Calculations on trigonal BaIrMnO6 [P312, #149] (at 600 K) with r²SCAN+U yield a cubic forces at classical thermal displacements percent of harmonic of 21, a four phonon percent of heat carrying phonons scattering of 14 and a tunnelling percent of conductivity of 10.